Calculations on CaIr3GaGe in P-6m2 with r²SCAN yield a ΔE_f of -0.55 eV per atom.